First-principles data

* regular Si-O bond near the interface of SiO2 on Si0.75Ge0.25(001) strained to Si, 0.6 Å into the Si0.75Ge0.25 from interface 1, total charge 0, reaction: Si-O + NH3 → Si-NH2 + H-O: r2SCAN+rVV10 + transition-state theory with a kT/h prefactor (remark: one path at one site in one model; the bonds that change differ from those named; not checked against measurements) log10(kf/s⁻¹) with zero-point energy correction at 125 °C -8.5, log10(kf/s⁻¹) with zero-point energy correction at 400 °C 0.5